Computed values

crystal & symmetry & case & theory & remark & surface energy γ [J m-2] \\
\hline
LaRuGe3 & I4mm & (100) surface, 8.8 Å film & DFT-PBEsol & - & 1.26 \\
N3 Sc2 Zr1 & Immm, orthorhombic & (001) facet, 4.8-Å-thick slab & MS-B86bl & doubtful: it includes the strain energy of another functional's geometry & 2.72 \\
Hg1 O2 Rb2 & I4/mmm, tetragonal & (110) facet, 8.7-Å-thick slab & MACE-MPA-0 (machine-learned potential) & - & 0.19 \\
In8 Zn1 & I4/mmm, tetragonal & (100) facet, 9.9-Å-thick slab & PET-OMAD-S (machine-learned potential) & - & 0.47 \\
Co1 Ge1 Ir1 Ti1 & I-4m2, tetragonal & (100) facet, 9.6-Å-thick slab & vdW-DF-cx & doubtful: it includes the strain energy of another functional's geometry & 2.68 \\
Ni1 Rh3 Ru4 & P-6m2, hexagonal & (11-20) facet, 5.4-Å-thick slab & r²SCAN+rVV10 & doubtful: it includes the strain energy of another functional's geometry & 3.41 \\
Ge2 Sn1 Te4 & C2/m, monoclinic & (110) facet, 7.7-Å-thick slab & DFT-HSE06 & doubtful: it includes the strain energy of another functional's geometry & 0.16 \\
Cr2TeO6 & P42/mnm & (001) surface, 13.7 Å film & DFT-r2SCAN & - & 1.62 \\
Hg5 Se1 Te4 & I-4, tetragonal & (100) facet, 5.1-Å-thick slab & DFT-r2SCAN & - & 0.22 \\
Ge1 Ir1 Mg1 & P-62m, hexagonal & (10-10) facet, 22.8-Å-thick slab & SevenNet-0 (machine-learned potential) & - & 1.11 \\
CaZrIr2 & P4/mmm & (110) surface, 9.1 Å film & HSE03 & doubtful: it includes the strain energy of another functional's geometry & 1.69 \\
ZrTi4Fe5 & P4/mmm & (110) surface, 8.4 Å film & MACE-MPA-0 (machine-learned potential) & - & 2.21 \\